First-principles data

According to PET-OMat-S (machine-learned potential), VW in Fd-3m, No. 227 has a cell volume per atom of 14.8 Å³ per atom.

At the DFT (PBEsol) level, AgSc2AsSe2 in I-4m2, No. 119 shows a ΔH_f of -0.89 eV per atom.

According to rVV10, W3MoSe8 in P-6m2, No. 187 (ε_biax = -1.2% in the (0001) plane) (remark: without LO-TO splitting) has an ω_max(Γ) of 334 1/cm.

According to hybrid DFT (HSE06), Bi2Pd in I4/mmm has a lowest ω_opt(Γ) (< 0 if imaginary) of 37.01 1/cm.

According to vdW-DF3-opt2, ScPt2Ga4 in R-3m has a near-Fermi-level density of states (DOS, window half-width ≈ 0.2 eV) of 0.246 states/eV per atom.

According to PET-MAD-S 1.6 (machine-learned potential), HfThF8 in I-4m2 has a cell volume per atom of 13.6 Å³ per atom.

According to DFT (r2SCAN), BeMgCd2Te2Se2 in Cmm2, No. 35 has a cell volume per atom of 28.0 Å³ per atom.

At the rMS-RPBEl level, HfTiMo2N4 in P2/m (remark: doubtful: it includes the strain energy of another functional's geometry) shows a ΔH_f of -0.78 eV per atom.

At the SevenNet-l3i5 (machine-learned potential) level, SrZn3In in I4mm, No. 107 shows a lowest ω_opt(Γ) (< 0 if imaginary) of 10.62 1/cm.

At the hybrid DFT (HSE06) level, wurtzite-derived zinc silicon nitride ([001], [100] shear strain component = +1.8%) shows a computed E_g of 4.84 eV.

According to hybrid DFT (HSE06), Mn2FeGa in F-43m (-2% biaxial strain in the (001) plane) (remark: doubtful) has a total energy per atom referenced to zero strain of 2.331 meV atom⁻¹ and a half-trace of the in-plane stress tensor (compression negative) of -0.520 GPa.

At the hybrid DFT (HSE06) level, Pt5GaP in P4/mmm, No. 123 shows a lowest ω_opt(Γ) (< 0 if imaginary) of 59.20 1/cm.

According to HSE06+D3(BJ), Hf2SSe2Te in P3m1, No. 156 has a c33 of 57.92 GPa, a c44 of 18.14 GPa and a Hill-averaged Poisson ratio of 0.203.

According to HSE12s, RbTlCuAuI4 in C2, No. 5 (uniaxially strained by +1% along [100], zero transverse strain) has a computed E_g of 3.81 eV.

At the hybrid DFT (HSE06) level, Ba3CaS4 in P4/mmm, No. 123 shows a computed E_g of 3.06 eV.

At the SevenNet-l3i5 (machine-learned potential) level, Ag2HfCl2Br4 in C2/m shows a ΔH_f of -1.11 eV per atom.

At the PET-MAD-S 1.6+D3(BJ) (machine-learned potential) level, HfTiGe2C4 in P3m1 shows a compression modulus of 148 GPa.

According to B3LYP+SOC, LaIn2O4I in P4/mmm, No. 123 has a computed E_g of 0.72 eV.

At the hybrid DFT (HSE06) level, W6RuCo in Pm-3 shows a cell volume per atom of 14.9 Å³ per atom.

According to hybrid DFT (HSE06), LaAgCdSb2 in P3m1, No. 156 (under an applied pressure of 1 GPa) has a unit-cell edge length a of 4.667 angstrom, a c-axis length of 7.476 angstrom, a theoretical density of 7.096 g/cm^3, an average nearest-neighbor distance of 2.913 angstrom, a shortest Cd–neighbor distance in the first coordination shell of 2.851 angstrom and a largest Cd–ligand distance in the first coordination shell of 2.877 angstrom.

At the hybrid DFT (HSE06) level, BaPbS2 in Pm shows a cell volume per atom of 30.7 Å³ per atom.

According to DFT (PBEsol), Sr4Sb2O in I4mm, No. 107 has a ΔH_f of -1.62 eV per atom.

At the DFT (r2SCAN) level, Mn2CoGe in F-43m, No. 216 (uniaxially strained by +1.5% along [001], zero transverse strain) shows a near-Fermi-level density of states (DOS, window half-width ≈ 0.2 eV) of 0.358 states/eV per atom, a mean Fermi speed of 4.951 10⁵ m/s, a spin polarisation in the vicinity of the Fermi level of 4.25 %, a largest local magnetic moment (spin contribution) of 3.874 Bohr magnetons, a total energy per atom referenced to zero strain of 0.968 meV atom⁻¹ and a σ (uniaxial, tension positive) of 1.967 GPa.

At the WC level, AgAuIn4 in P4/mmm, No. 123 shows a ΔH_f of -0.09 eV per atom.

At the HISS level, emplectite (CuBiS2) (under an applied pressure of 3 GPa) shows a computed smallest direct gap of 1.835 eV. When CuBiS2 (Pnma) at ambient pressure is measured, the band gap is 1.65 eV.

At the MACE-MPA-0 (machine-learned potential) level, BaZn2O3 in Immm, No. 71 shows a lowest ω_opt(Γ) (< 0 if imaginary) of 81.10 1/cm.

According to DFT (r2SCAN), C5Ge3Si2 in R3m, No. 160 has a ΔH_f of 0.56 eV per atom.

At the DFT (PBEsol) level, SnSi5 in I-4m2 (+1.5% uniaxial strain along [001]) shows a computed E_g of 0.22 eV.

At the rVV10 level, ZrClBr2 in Ama2 shows a compression modulus of 18 GPa.

According to r²SCAN+D4, BaCdOSe in P63mc has an electron band mass of 0.22 m0.

According to PBEsol+D3, InGaS2 in I4/mcm has a near-Fermi-level density of states (DOS, window half-width ≈ 0.2 eV) of 0.081 states/eV per atom.

At the DFT (r2SCAN) level, CaRhAg in Imma, No. 74 shows a computed E_g of 0.00 eV.